Task: estimate the r2SCAN result for Ge7C (space group Pm).
Answer: formation energy 0.30 eV per atom